Simulation summary

At the GGA-PBEsol level, Sc3In2YN6 (P-3m1) shows an average volume per atom of 12.1 Å^3/atom.

According to HSE, Ga3 Mg2 Ru1 (R3̄m, No. 166) (ε_biax = -2% in the (0001) plane) has an average volume per atom of 16.0 Å^3/atom.

According to PET-OMat-S (machine-learned potential), TaVMoRh (F-43m) has an average volume per atom of 15.4 Å^3/atom.

According to r²SCAN, Cd1 Mg2 Pb1 Se6 Zn2 (Cm, No. 8) has an average volume per atom of 26.3 Å^3/atom.

According to PET-MAD-S 1.6 (machine-learned potential), Hf1 Pb1 Se3 (P1̄, No. 2) has an average volume per atom of 28.7 Å^3/atom.

At the GGA-PBEsol level, Ca1 Rh1 Si5 (P4/mmm, No. 123) shows an average volume per atom of 16.3 Å^3/atom.

At the WC level, Au2AgZn (P4/mmm) (at 8 GPa) shows an average volume per atom of 15.5 Å^3/atom.

At the GGA-PBEsol level, Ba1 Pt2 Zn3 (P6/mmm, No. 191) shows an average volume per atom of 19.0 Å^3/atom.